First-principles data

- monoclinic Ag2GeIn2O6 [C2/m, monoclinic]: r2SCAN rms displacement along one axis at 298 K (Ag) 0.127 Å, rms displacement along one axis at 298 K (In) 0.082 Å, rms displacement along one axis at 298 K (Ge) 0.070 Å, rms displacement along one axis at 298 K (O) 0.083 Å
- SiPN3 [P21]: r2SCAN rms displacement along one axis at 298 K (Si) 0.053 Å, rms displacement along one axis at 298 K (P) 0.050 Å, rms displacement along one axis at 298 K (N) 0.066 Å
- Ni2FeRhO6 [R3]: r²SCAN+U rms displacement along one axis at 298 K (Ni) 0.061 Å, rms displacement along one axis at 298 K (Fe) 0.065 Å, rms displacement along one axis at 298 K (Rh) 0.051 Å, rms displacement along one axis at 298 K (O) 0.071 Å
- Cu2CdSiSeS3 [Cm]: r2SCAN rms displacement along one axis at 298 K (Cu) 0.129 Å, rms displacement along one axis at 298 K (Cd) 0.123 Å, rms displacement along one axis at 298 K (Si) 0.085 Å, rms displacement along one axis at 298 K (Se) 0.097 Å, rms displacement along one axis at 298 K (S) 0.096 Å